Computed values

OH on fully dehydroxylated α-quartz SiO₂(0001), closed by siloxane bridges (coverage 0.70 per nm², intact) was studied in HSE06-D3//r²SCAN+rVV10 (remark: not checked against measurements; a bond of the surface opens), where its adsorption energy (negative if bound) equals -0.82 eV.
Within RPBE, a pseudomorphic Ir film on Pd(110) (remark: the same calculation in r2SCAN+rVV10 missed its lab check on wetting; the program warned about an electronic state; the slab's magnetism may be an artefact) is found to have an energy per atom to add monolayer 1 from the unstrained bulk metal (negative if it wets) of 1.11 eV, an energy per atom to add monolayer 3 from the unstrained bulk metal of 0.27 eV, a change in surface energy from the first monolayer, against the bulk metal of 1.59 J/m², a binding energy per atom of the first monolayer against free atoms (positive if bound) of 5.41 eV and an energy per atom to bury the first monolayer under the substrate's top layer of -0.59 eV.
Within harmonic transition-state theory on rev-vdW-DF2, the surface step Pt(CH₃)₂* + H* → Pt(CH₃)* + CH₄* on the (111) face of platinum (remark: this method missed its lab check on barriers) is found to have a log10 of the forward rate constant in s⁻¹ (200 °C, per site at unit coverages) of 3.8, a log10 of the forward rate constant in s⁻¹ (300 °C, per site at unit coverages) of 5.4, a log10 of the forward rate constant in s⁻¹ (400 °C, per site at unit coverages) of 6.5 and a log10 of the backward rate constant in s⁻¹ (300 °C, per site at unit coverages) of 5.1.
Within r²SCAN + Boltzmann transport with a constant mean free path, LaPt2Ge2 (P4/nmm) (r2SCAN structure) (remark: this method missed its lab check; the bands' parts of the mean Hall coefficient nearly cancel, so unequal scattering could change even its sign; so anisotropic that a polycrystal's value can lie far from the mean) is found to have an ordinary weak-field Hall coefficient at 295 K (negative if electron-like) (field along a) of 1.02 ×10⁻¹⁰ m³/C, an ordinary weak-field Hall coefficient at 295 K (negative if electron-like) (field along c) of -0.339 ×10⁻¹⁰ m³/C and an ordinary weak-field Hall coefficient at 295 K (negative if electron-like) (averaged over directions) of 0.567 ×10⁻¹⁰ m³/C.
Within HSE06 on r²SCAN geometries, slip by 1/2[1-10] on (111) in AlP (F4̄3m) (in the glide set) (remark: not checked against measurements) is found to have a unstable stacking fault energy (also relaxed sideways) of 1481 mJ/m².
An O atom (bonded to 3 Ga; 3.32 Å from the defect) at an O vacancy (charge +2; the missing O was bonded to 3 Ga; nearest metals Ga at 1.9 Å, Ga at 2.1 Å, Ga at 2.3 Å, Ga at 3.0 Å and Ga at 3.1 Å) in amorphous Ga₂O₃ (a-Ga₂O₃) was studied in r2SCAN meta-GGA (remark: such values missed their lab check; a learned potential made the glass; includes a lasting rearrangement of the glass), where its quadrupole coupling C_Q of ¹⁷O equals 4.63 MHz and its field-gradient asymmetry η equals 0.64.
Within HSE06 hybrid DFT, a substitutional S atom (SGe) in diamond-cubic Ge (net spin 1 μB at charge +1 and 0 μB at charge 0) (remark: it has rearranged away from the named sites) is found to have a transition level above valence band (+1/0) of 0.44 eV and a transition level below conduction band (+1/0) of 0.36 eV. Measurements on Ge (Fd-3m) find a defect level below the conduction band of 0.3 eV (for S, donor (+/0), substitutional).
the gas-phase oxidative insertion of Rh(Me-amd)(CO)₂ into NH₃ to form RhH(Me-amd)(NH₂)(CO)₂ (Me-amd: N,N'-dimethylacetamidinate) was studied in ωB97X-D3(BJ), where its activation entropy at 298 K and 1 bar (from separated reactants, singlet path) equals -148.3 J/(mol K) and its zero-point contribution to the activation enthalpy (from separated reactants, singlet path) equals -5.6 kJ/mol.
Within r2SCAN meta-GGA, Cl-doped amorphous In-Zn-O (one Cl_O, In:Zn = 1:2) (charge -1, as a chloride ion, with two electrons trapped near it, with Cl bonded to Zn at 2.37 Å, In at 2.60 Å, In at 2.67 Å, Zn at 2.75 Å) (remark: a learned potential made the glass; in a larger cell the conduction band may take its electrons) is found to have a highest harmonic wavenumber of the defect's atoms, with the host held of 289 cm-1 and a Bader charge of that Cl of -0.67 e.
Within r²SCAN with HSE06 band edges, B at the N position (BN) in GaAl₇N₈ (Cm) (an ordered alloy, on the 4b site with 3 Al + 1 Ga neighbours at a mean 1.90 Å) (remark: such peaks were too low in GaN) is found to have an emission peak if radiative (hole capture at charge -1) of 2.17 eV.
Within PBEsol on HSE06 geometries, Cu at the Al position (CuAl) in alpha-Al₂O₃ (charge 0, spin 1, about C3 symmetry, nucleus: Cu with 6 O at 1.93 to 2.00 Å, part of the defect and with the most spin) (remark: transition-metal guests' couplings missed their lab check; much of the isotropic part may be the PAW potential's error; the orbital term is left out, and may be large) is found to have an isotropic ⁶³Cu hyperfine coupling a of -180 MHz.
Within r²SCAN+rVV10, Y:ZrO₂ in the antipolar Pbca phase, 6.25 cation% Y, with compensating V_O on 1.56% of O sites (clamped to the polar phase's (001) plane at -3% biaxial strain, in its own lowest orientation, one quasi-random Zr30Y2O63 cell) (remark: not checked against measurements) is found to have an energy relative to the polar Pca21 film of -81.1 meV per formula unit.
a free-standing (001) film of 6 cation layers cut from tetragonal (P42/nmc) HfO2 (indexed on a 3.6 × 3.6 × 5.2 Å cell, with 2 × (O replaced by 2 F) on each face per 25 Å² cell) was studied in one-shot HSE06 on r²SCAN+rVV10 orbitals and geometries (remark: not checked against measurements; it may have no barrier to the lower form; only metastable; the k-mesh can miss a band edge), where its electron affinity (from the bulk band edge, mean of both faces) equals 3.08 eV.
the reaction V(SH)₄(g) + e⁻ → V(SH)₃⁻(g) + SH(g) was studied in CCSD(T)//ωB97X-D3(BJ) (remark: not checked against measurements; a large triples correction), where its thermochemical threshold energy at 0 K equals 0.48 eV.
Within rev-vdW-DF2, SiH₂SiH₂* on mixed Ru/Si-terminated RuSi(110) (CsCl structure) (remark: a bond is so stretched that an adsorbate may be little more than its pieces) is found to have a shortest bond from adsorbate Si to surface Ru of 2.45 Å, a shortest bond from adsorbate Si to surface Si of 2.93 Å and a Si-H bond length within the adsorbate of 1.50 Å.
Within r²SCAN+rVV10, substitutional Sb on the B site next to V_N in suspended monolayer h-BN is found to have a most stable charge with Fermi level in mid gap of 0.00 e.
Within ωB97M-V/SMD//B3LYP-D4, the second transition state in the aqueous cleavage of the Si-Si bond of SiH(SiH3)2-SiH3 (a cluster model of silicon) by HF with acetic acid (3 further explicit waters, etchant at 1 mol/L, its parts already together, associative path; at this point: Si-Si breaks and H transfer) is found to have a Si-Si Wiberg bond order (bond to the leaving group) of 0.13, an intrinsic atomic orbital charge on the central Si of 0.64 e and an intrinsic atomic orbital charge on the leaving Si of -0.08 e.
the surface dissociation step HCO* + * → CH* + O* on Al/Co-terminated CoAl(110) was studied in optB88-vdW//rev-vdW-DF2 (remark: the same calculation in rev-vdW-DF2 missed its lab check), where its activation barrier from the adsorbed reactant equals 0.45 eV.
Within HSE06//r²SCAN+rVV10, the removal of one surface atom as NH3(g) on initially unpassivated AlN(101̄0) with hydrogen adsorbed to an areal density of 8.6 atoms/nm² (0.93 nm² cell) (remark: not checked against measurements; an upper bound) is found to have a removal energy (at the easiest site found, with any ligands taken from the surface) of 5.71 eV.
Within RPBE//rev-vdW-DF2, an adlayer of Me-amd on Sc/Si-terminated ScSi(010) (axes c < a < b) (1.6 nm² cell, Me-amd: N,N'-dimethylacetamidinate) (remark: not checked against measurements; a forced packing, past saturation) is found to have a mean formation energy per adsorbate (4.4 per nm², against CH4(g), NH3(g) and H2(g)) of 5.23 eV.
Within a collision-limit estimate on ωB97M(2)//PBE0-D3(BJ), the gas-phase reaction SbMe2(hmds) → SbMe2 + hmds (hmds: bis(trimethylsilyl)amido) (remark: not checked against measurements) is found to have a log10 of an upper bound on the high-pressure rate constant in s⁻¹ (200 °C) of -11.7, a log10 of an upper bound on the high-pressure rate constant in s⁻¹ (300 °C) of -6.1 and a log10 of an upper bound on the high-pressure rate constant in s⁻¹ (400 °C) of -2.1.
a pair of neutral O and Ge atoms in vacuum (lowest electronic state found, relative to the separate atoms) was studied in scalar-relativistic PBE0 (remark: not checked against measurements), where its interaction energy (1 Å apart) equals 30.97 eV, its interaction energy (1.1 Å apart) equals 13.95 eV, its interaction energy (1.2 Å apart) equals 3.907 eV, its interaction energy (1.3 Å apart) equals -1.773 eV and its interaction energy (1.4 Å apart) equals -4.780 eV.
The reaction SiH2CH3* → SiH* + CH4(g) (elimination from an adsorbed fragment; the group's CH3 leaves with one of its own H atoms) at two bonded surface atoms (Ge-SiH2CH3 and Ge-H) on otherwise H-covered Si(110) (1.25 nm² cell) was studied in r²SCAN+rVV10 (remark: not checked against measurements), where its activation barrier (from the start of the path) equals 2.76 eV and its reverse barrier (from the adsorbed products) equals 0.99 eV.
Within r2SCAN meta-GGA, vacancy-mediated Zr self-diffusion in ZrB₂ (P6/mmm) (self-diffusion, rich limits set by the pure elements or spontaneous vacancies, ignoring other compounds) (remark: this method missed its lab check; may not be converged with the cell's size; diffusion in real samples may be far faster) is found to have an activation energy of diffusion with equilibrium vacancies (Zr-rich) of 11.32 eV and an activation energy of diffusion with equilibrium vacancies (B-rich) of 8.12 eV.
Within DD-PBE0, the N_O defect in a-In-Ga-Zn-O with a cation ratio of In:Ga:Zn = 2:1:2 (at an O site originally bonded to Ga at 1.80 Å, Zn at 1.96 Å, In at 2.10 Å, Fermi level at the conduction band minimum, against ½N2 and ½O2) (remark: a learned potential made the glass; not checked against measurements, and a related check on crystals missed; one site in one model) is found to have a formation energy (charge +1) of 6.30 eV and a formation energy (charge -1) of 3.87 eV.
Within r2SCAN meta-GGA, ZrO₂ with the monoclinic P21/c structure and dual cation substitution by Al (12.5%) and Ta (12.5%) (stress-free, one quasi-random Zr24Al4Ta4O64 cell) (remark: not checked against measurements) is found to have an energy relative to the polar Pca21 phase of -51.4 meV per formula unit.
the first transition state in the aqueous cleavage of the B-O bond of [B(OH)3-OSiH3]⁻ (a cluster model of borosilicate glass) by water (helped by H3PO4) (3 further explicit waters, etchant at 1 mol/L, dissociative path; at this point: B-O breaks and 2 H transfers) was studied in ωB97M-V/SMD//B3LYP-D4, where its B-O Wiberg bond order (bond to the leaving group) equals 0.56, its intrinsic atomic orbital charge on the central B equals 0.88 e and its intrinsic atomic orbital charge on the leaving O equals -0.83 e.
Within LAK on r²SCAN geometries, a Ga atom (bonded to 4 O at 1.82 to 1.88 Å) (the lower in coupling of 2 such) in amorphous InGaZnO4 of low density (4.75 g/cm³) (defect-free, quenched sample 4) (remark: such values missed their lab check; a learned potential made the glass) is found to have a quadrupole coupling C_Q of ⁷¹Ga of 14.2 MHz.
Within optB88-vdW//rev-vdW-DF2, RuF adsorbed on Ru(0001) already carrying 5.9 N adatoms per square nanometre (1.02 nm² cell) (remark: the same calculation in rev-vdW-DF2 missed its lab check on clean surfaces) is found to have a formation energy (against Ru(s), HF(g) and H2(g)) of 0.70 eV and a change in adsorption energy from the clean surface (positive if weaker) of 0.58 eV.
Within PBEsol on r²SCAN+rVV10 geometries, an MFM capacitor at 0 V (ferroelectric: tetragonal P4mm BaTiO₃ (001), both electrodes: Pt (001)) (9 cation planes thick, ending in BaO, fcc Pt strained to fit the film, abrupt single-domain model) (remark: the same calculation in HSE06 missed its lab check; the film is so thin that its interfaces distort its middle) is found to have an electron barrier (interface that the polarization points away from) of 0.47 eV, an electron barrier (interface that the polarization points toward) of 0.70 eV, a hole barrier (interface that the polarization points away from) of 1.37 eV and a hole barrier (interface that the polarization points toward) of 1.14 eV.
Within B3LYP-D4/C-PCM, the third intermediate in the aqueous cleavage of the Si-N bond of Si(NH2)2F-NHSiH3 (a cluster model of silicon nitride) by HF2⁻ (3 further explicit waters, etchant at 1 mol/L, associative path; at this point: adduct) is found to have a Si-N distance (bond to the leaving group) of 1.966 Å.
Within HSE06 hybrid DFT, a vacancy of As in zinc-blende GaAs (F-43m) (charge 0, spin 1/2, about Cs symmetry, nucleus: Ga with 4 As at 2.45 to 2.46 Å, 4.14 Å from the atom with the most spin, mean of 2 alike) (remark: this charge is never the stable one; the isotropic part lacks core polarization) is found to have an isotropic ⁶⁹Ga hyperfine coupling a of 140 MHz and an axial ⁶⁹Ga hyperfine coupling b (A∥ = a + 2b) of 6.22 MHz.